Simulation summary

SiGe in P-3m1, +1% biaxial strain in the (0001) plane
functional: HSE06
calculated lowest direct band-gap energy E_dir: 0.550 eV

zinc-blende aluminium antimonide
functional: PBE+D3(BJ)
conduction-band effective mass: 0.33 mₑ
experiment: electron mass 0.3 m_e (approximate)

Pb3La in Pm-3m, no. 221
functional: PBEsol
electronic density of states near the Fermi level (within about 0.4 eV): 0.608 states/eV per atom
shear modulus (VRH average): 23.88 GPa
polycrystalline Young's modulus (Hill): 62.62 GPa
elastic tensor component C11: 76.05 GPa
elastic tensor component C12: 44.91 GPa
elastic tensor component C44: 31.81 GPa

TiTaNb2 in P4mm
functional: PBEsol
lowest zone-center optical phonon frequency (negative if imaginary): 92.71 cm^-1